Calculated properties

Crystal	Symmetry	Functional	Remark	Energy of mixing from Sr6PbSnO2 and Ba6PbSnO2 in the P4/mmm structure [meV/atom]
Ba₃Sr₃PbSnO₂	#115	LDA (VWN)	doubtful: it includes the strain energy of another functional's geometry	18.16
Ba5SrPbSnO2	P4/mmm	PBE+D3	-	6.964